DFT results

NaAg₂PS₄ in No. 121 / PET-OMat-S (machine-learned potential) / softest optical mode frequency at q = 0 (negative if unstable): 24.51 1/cm
ε-iron monosilicide in No. 198 / CHGNet 0.3.0 (machine-learned potential) / softest optical mode frequency at q = 0 (negative if unstable): 70.36 1/cm
SrMn₂O₄ in No. 15 / GGA-PBE / softest optical mode frequency at q = 0 (negative if unstable): 56.43 1/cm
AuInSn₂ in No. 99 / GGA-PBEsol / softest optical mode frequency at q = 0 (negative if unstable): 33.67 1/cm
Hf₂ZrSSe₅ in No. 156, ε_biax = -1.6% in the (0001) plane / MACE-MPA-0+D3(BJ) (machine-learned potential) / softest optical mode frequency at q = 0 (negative if unstable): 18.70 1/cm
Cd₂SSe in No. 156, ε_biax = -1.5% in the (0001) plane / GGA-PBE / softest optical mode frequency at q = 0 (negative if unstable): 34.29 1/cm
HfAg₃C in No. 221 / LDA / softest optical mode frequency at q = 0 (negative if unstable): -33.67 1/cm
barium orthostannate in No. 62 / SevenNet-0 (machine-learned potential) / softest optical mode frequency at q = 0 (negative if unstable): -64.37 1/cm
Ru₄GeSi in No. 187 / SevenNet-0 (machine-learned potential) / softest optical mode frequency at q = 0 (negative if unstable): -80.80 1/cm
MgZnO2 in P3m1 / GGA-PBE / softest optical mode frequency at q = 0 (negative if unstable): 129.8 1/cm / mean high-frequency relative permittivity: 3.764
Al5P2As3 in I-4m2, +2% uniaxial strain along [100], other dimensions held / GGA-PBEsol / softest optical mode frequency at q = 0 (negative if unstable): 75.07 1/cm / mean high-frequency relative permittivity: 9.129 / n_avg (long-wavelength limit, mean over directions): 3.021
gallium nitride in No. 187 / r2SCAN+rVV10 / softest optical mode frequency at q = 0 (negative if unstable): -88.34 1/cm
YLuO3 in P3m1, on the lattice of LaLuO3 / GGA-PBE / softest optical mode frequency at q = 0 (negative if unstable): 92.46 1/cm / mean high-frequency relative permittivity: 4.361 / n_avg (long-wavelength limit, mean over directions): 2.088 / double refraction (n_e − n_o): -0.029
SnGeSe₂, free-standing 2D crystal / PET-OMAD-S (machine-learned potential) / softest optical mode frequency at q = 0 (negative if unstable): 59.36 1/cm
RuPb₂TaO₆ in No. 225 / SevenNet-l3i5 (machine-learned potential) / softest optical mode frequency at q = 0 (negative if unstable): -91.25 1/cm
TiMo in Cmmm / LDA / softest optical mode frequency at q = 0 (negative if unstable): 183.6 1/cm